Simulation summary

At the DFT-r2SCAN level, Ca2SeS (R-3m, no. 166) shows an implicit (volume expansion) part of the temperature derivative of the energy gap at room temperature of 0.11 meV/K, a zero-point lattice expansion (ZPLE) contribution to the band gap ZPR of 16 meV and a lattice-expansion term of the band-gap renormalisation at room temperature of 38 meV.

According to DFT-r2SCAN, copper magnesium indium sulfide (CuMg2InS4) (I-42m, no. 121) has a dE_g/dT at room temperature of -0.58 meV/K, a ΔEg(ZPR) of -148 meV, a vibrational correction to the energy gap at room temperature including zero-point motion of -258 meV, a ΔEg (0 K → 300 K) of -110 meV and an average electronic dielectric constant of 5.40.

According to DFT-r2SCAN, Na3In(PO4)2 (C2/m, no. 12) has an explicit (electron-phonon) part of the temperature derivative of the energy gap at room temperature of -1.24 meV/K, an electron-phonon zero-point renormalization of the band gap (fixed lattice) of -632 meV and an explicit electron-phonon contribution to the Eg shift at room temperature (zero-point plus thermal) of -858 meV.

According to DFT-r2SCAN, ScAlCO (P63mc) has a dE_g/dT at room temperature of -0.17 meV/K, a ΔEg(ZPR) of -203 meV, a vibrational correction to the energy gap at room temperature including zero-point motion of -222 meV, a ΔEg (0 K → 300 K) of -19 meV and an average electronic dielectric constant of 7.00.

According to DFT-r2SCAN, TmAcW2N6 (C2/c) (remark: 4f levels left out) has an explicit (electron-phonon) part of the temperature derivative of the energy gap at room temperature of -0.49 meV/K, an electron-phonon zero-point renormalization of the band gap (fixed lattice) of -290 meV and an explicit electron-phonon contribution to the Eg shift at room temperature (zero-point plus thermal) of -383 meV.

At the DFT-r2SCAN level, CuAu-ordered Ga2AsP shows an explicit (electron-phonon) part of the temperature derivative of the energy gap at room temperature of -0.36 meV/K, an electron-phonon zero-point renormalization of the band gap (fixed lattice) of -58 meV and an explicit electron-phonon contribution to the Eg shift at room temperature (zero-point plus thermal) of -133 meV.

At the DFT-r2SCAN level, CdZn3Se4 (Amm2) shows an explicit (electron-phonon) part of the temperature derivative of the energy gap at room temperature of -0.29 meV/K, an electron-phonon zero-point renormalization of the band gap (fixed lattice) of -56 meV and an explicit electron-phonon contribution to the Eg shift at room temperature (zero-point plus thermal) of -121 meV.

At the DFT-r2SCAN level, monoclinic GaAlO3 (C2/m) shows an explicit (electron-phonon) part of the temperature derivative of the energy gap at room temperature of -0.57 meV/K, an electron-phonon zero-point renormalization of the band gap (fixed lattice) of -579 meV and an explicit electron-phonon contribution to the Eg shift at room temperature (zero-point plus thermal) of -660 meV.